First-principles data

monoclinic Co$_7$Al$_3$(101) surface (space group C2/m) by r²SCAN -> surface energy per unit area 2.23 J/m2
trigonal Ba$_3$SrZr$_2$Nb$_2$O$_{12}$ (space group P-3) by r²SCAN -> shear modulus μ 43 GPa, Young modulus 115 GPa
orthorhombic Zn$_3$(OH)$_2$S$_2$ (space group Fdd2), lithium replacing zinc by the study of a defect (r2SCAN+rVV10, against HSE06's band edges, with one trapped carrier's self-interaction removed) -> formation energy of the defect with the Fermi level at mid-gap, under growth conditions that favour it 1.07 eV
ScNi4Si (space group P63/mmc), (10-12) surface, no spin by r²SCAN -> surface energy per unit area 2.01 J/m2
SnV2O4 (space group P1) by r²SCAN -> shear modulus μ 18 GPa, Young modulus 45 GPa
orthorhombic Cr$_3$Si$_5$B (space group Cmcm) by GGA-PBEsol -> net magnetic moment μ 0.00 μB/atom
Ag2HgSnTe2Se2 (space group C2, #5) by HSE06 -> calculated band-gap energy 0.45 eV
monoclinic La$_3$O$_2$(O$_2$)$_3$(001) surface (space group Cm) by r²SCAN -> surface energy per unit area 0.20 J/m2
orthorhombic CaNiSn (space group Pnma) by r²SCAN -> mass density 5.79 g/cm³, E$_{hull}$ (compound itself excluded from the hull) 4 meV atom⁻¹, cohesive energy (E$_{coh}$) 3.83 eV per atom, total DOS at the Fermi energy 0.54 per eV per atom
orthorhombic LiInSeS (space group Pna2$_1$) by r2SCAN+rVV10 -> cell volume per atom 24.2 Å³/atom
tetragonal Th$_4$PdAu (space group I422) by r²SCAN -> formation energy from the elements -0.49 eV per atom
monoclinic Cd$_7$Sb$_2$Te$_4$(11-1) surface (space group C2/c) by r2SCAN+rVV10 (remark: perhaps lowered by a distortion) -> surface energy per unit area 0.43 J/m2